Relaxed structures from a DFT study of Ga2O3 (R-3c); corundum-type structure, in tension along [10-10]

They can include metastable forms, forms that only their symmetry keeps from distorting, and reference structures, such as a clean host or a free molecule. Many lattices were held, and may come from another functional.

The crystal (Ga2O3), relaxed in r2SCAN with its tensile strain held at 1% and its other strains free:
{"group": "C2/c", "cell": {"a": 8.737, "b": 4.974, "c": 5.334, "beta": 122.92}, "sites": [["Ga", "8f", 0.1063, 0.2507, 0.5668], ["O", "4e", 0, 0.4467, 0.75], ["O", "8f", 0.1518, 0.098, 0.2506]]}

The crystal (Ga2O3), relaxed in r2SCAN with its tensile strain held at 2.5% and its other strains free:
{"group": "C2/c", "cell": {"a": 8.867, "b": 4.944, "c": 5.334, "beta": 123.16}, "sites": [["Ga", "8f", 0.1077, 0.2517, 0.5676], ["O", "4e", 0, 0.4469, 0.75], ["O", "8f", 0.152, 0.0976, 0.2516]]}

The crystal (Ga2O3), relaxed in r2SCAN with its tensile strain held at 5% and its other strains free:
{"group": "C2/c", "cell": {"a": 9.083, "b": 4.889, "c": 5.332, "beta": 123.4}, "sites": [["Ga", "8f", 0.1104, 0.2539, 0.569], ["O", "4e", 0, 0.4475, 0.75], ["O", "8f", 0.1529, 0.096, 0.254]]}

The crystal (Ga2O3), relaxed in r2SCAN with its tensile strain held at 7.5% and its other strains free:
{"group": "C2/c", "cell": {"a": 9.299, "b": 4.832, "c": 5.32, "beta": 123.36}, "sites": [["Ga", "8f", 0.1138, 0.2569, 0.5711], ["O", "4e", 0, 0.4491, 0.75], ["O", "8f", 0.1547, 0.093, 0.2576]]}

The crystal (Ga2O3), relaxed in r2SCAN with its tensile strain held at 8.75% and its other strains free:
{"group": "C2/c", "cell": {"a": 9.408, "b": 4.799, "c": 5.309, "beta": 123.09}, "sites": [["Ga", "8f", 0.1159, 0.2591, 0.5722], ["O", "4e", 0, 0.4501, 0.75], ["O", "8f", 0.1563, 0.0906, 0.2606]]}

The crystal (Ga2O3), relaxed in r2SCAN with its tensile strain held at 12.5% and its other strains free:
{"group": "C2/c", "cell": {"a": 9.732, "b": 4.697, "c": 5.279, "beta": 121.92}, "sites": [["Ga", "8f", 0.1224, 0.2331, 0.0753], ["O", "4e", 0, 0.0457, 0.25], ["O", "8f", 0.1626, 0.4186, 0.7722]]}

The crystal (Ga2O3), relaxed in r2SCAN with its tensile strain held at 10% and its other strains free:
{"group": "C2/c", "cell": {"a": 9.516, "b": 4.765, "c": 5.295, "beta": 122.69}, "sites": [["Ga", "8f", 0.1182, 0.2383, 0.5734], ["O", "4e", 0, 0.0488, 0.75], ["O", "8f", 0.1582, 0.4122, 0.2641]]}

The crystal (Ga2O3), relaxed in PBEsol with its tensile strain held at 1% and its other strains free:
{"group": "C2/c", "cell": {"a": 8.76, "b": 4.987, "c": 5.338, "beta": 122.99}, "sites": [["Ga", "8f", 0.1067, 0.2507, 0.5679], ["O", "4e", 0, 0.4474, 0.75], ["O", "8f", 0.1514, 0.0985, 0.2505]]}

The crystal (Ga2O3), relaxed in PBEsol with its tensile strain held at 2.5% and its other strains free:
{"group": "C2/c", "cell": {"a": 8.89, "b": 4.956, "c": 5.339, "beta": 123.26}, "sites": [["Ga", "8f", 0.108, 0.2517, 0.5686], ["O", "4e", 0, 0.4474, 0.75], ["O", "8f", 0.1516, 0.0982, 0.2515]]}

The crystal (Ga2O3), relaxed in PBEsol with its tensile strain held at 5% and its other strains free:
{"group": "C2/c", "cell": {"a": 9.107, "b": 4.903, "c": 5.337, "beta": 123.56}, "sites": [["Ga", "8f", 0.1105, 0.2538, 0.5699], ["O", "4e", 0, 0.448, 0.75], ["O", "8f", 0.1524, 0.0969, 0.2534]]}

The crystal (Ga2O3), relaxed in PBEsol with its tensile strain held at 7.5% and its other strains free:
{"group": "C2/c", "cell": {"a": 9.323, "b": 4.845, "c": 5.33, "beta": 123.61}, "sites": [["Ga", "8f", 0.1136, 0.2565, 0.5714], ["O", "4e", 0, 0.4494, 0.75], ["O", "8f", 0.154, 0.0944, 0.2565]]}

The crystal (Ga2O3), relaxed in PBEsol with its tensile strain held at 12.5% and its other strains free:
{"group": "C2/c", "cell": {"a": 9.757, "b": 4.71, "c": 5.288, "beta": 122.3}, "sites": [["Ga", "8f", 0.122, 0.2338, 0.0759], ["O", "4e", 0, 0.0465, 0.25], ["O", "8f", 0.1615, 0.416, 0.7698]]}

The crystal (Ga2O3), relaxed in PBEsol with its tensile strain held at 8.75% and its other strains free:
{"group": "C2/c", "cell": {"a": 9.432, "b": 4.813, "c": 5.32, "beta": 123.39}, "sites": [["Ga", "8f", 0.1157, 0.2586, 0.5726], ["O", "4e", 0, 0.4501, 0.75], ["O", "8f", 0.1555, 0.0923, 0.2592]]}

The crystal (Ga2O3), relaxed in PBEsol with its tensile strain held at 10% and its other strains free:
{"group": "C2/c", "cell": {"a": 9.54, "b": 4.779, "c": 5.308, "beta": 123.09}, "sites": [["Ga", "8f", 0.1178, 0.2391, 0.0738], ["O", "4e", 0, 0.049, 0.25], ["O", "8f", 0.1572, 0.41, 0.7622]]}

The crystal (Ga2O3), relaxed in RPBE with its tensile strain held at 1% and its other strains free:
{"group": "C2/c", "cell": {"a": 8.926, "b": 5.081, "c": 5.451, "beta": 122.86}, "sites": [["Ga", "8f", 0.1067, 0.2507, 0.5678], ["O", "4e", 0, 0.4471, 0.75], ["O", "8f", 0.1518, 0.0979, 0.2506]]}

The crystal (Ga2O3), relaxed in RPBE with its tensile strain held at 2.5% and its other strains free:
{"group": "C2/c", "cell": {"a": 9.058, "b": 5.047, "c": 5.45, "beta": 123.05}, "sites": [["Ga", "8f", 0.1082, 0.2519, 0.5684], ["O", "4e", 0, 0.4478, 0.75], ["O", "8f", 0.1522, 0.097, 0.2518]]}

The crystal (Ga2O3), relaxed in RPBE with its tensile strain held at 5% and its other strains free:
{"group": "C2/c", "cell": {"a": 9.279, "b": 4.989, "c": 5.443, "beta": 123.12}, "sites": [["Ga", "8f", 0.1114, 0.2543, 0.5699], ["O", "4e", 0, 0.4496, 0.75], ["O", "8f", 0.1535, 0.0946, 0.2547]]}

The crystal (Ga2O3), relaxed in RPBE with its tensile strain held at 7.5% and its other strains free:
{"group": "C2/c", "cell": {"a": 9.5, "b": 4.925, "c": 5.422, "beta": 122.72}, "sites": [["Ga", "8f", 0.1156, 0.2581, 0.0723], ["O", "4e", 0, 0.4519, 0.25], ["O", "8f", 0.1563, 0.0903, 0.7599]]}

The crystal (Ga2O3), relaxed in RPBE with its tensile strain held at 10% and its other strains free:
{"group": "C2/c", "cell": {"a": 9.721, "b": 4.853, "c": 5.392, "beta": 121.76}, "sites": [["Ga", "8f", 0.1207, 0.2364, 0.0753], ["O", "4e", 0, 0.0449, 0.25], ["O", "8f", 0.1607, 0.4165, 0.7684]]}

The crystal (Ga2O3), relaxed in RPBE with its tensile strain held at 6.25% and its other strains free:
{"group": "C2/c", "cell": {"a": 9.39, "b": 4.957, "c": 5.434, "beta": 122.97}, "sites": [["Ga", "8f", 0.1134, 0.2561, 0.571], ["O", "4e", 0, 0.4506, 0.75], ["O", "8f", 0.1547, 0.0926, 0.257]]}

The crystal (Ga2O3), relaxed in RPBE with its tensile strain held at 8.39% and its other strains free:
{"group": "C2/c", "cell": {"a": 9.579, "b": 4.898, "c": 5.41, "beta": 122.38}, "sites": [["Ga", "8f", 0.1175, 0.26, 0.0734], ["O", "4e", 0, 0.4529, 0.25], ["O", "8f", 0.1577, 0.0881, 0.7627]]}
